formula & space group & system & functional & remark & heat of solution without zero-point correction [eV] & solution energy including r2SCAN zero-point energy [eV] \\
\hline
Al & Fm$\bar{3}$m & B$_{\mathrm{i}}$, most stable site, B next to 6 Al, B taken from B2H6 with release of H2 & RPBE on rescaled r2SCAN geometries & the same calculation in r2SCAN missed its lab check on heats of solution & 1.61 & 1.29 \\
Ru & P6$_{3}$/mmc & B$_{\mathrm{i}}$, most stable site, B next to 6 Ru, B taken from B2H6 with release of H2 & r2SCAN+rVV10 on rescaled r2SCAN geometries & the same calculation in r2SCAN missed its lab check on heats of solution & 1.05 & 0.74 \\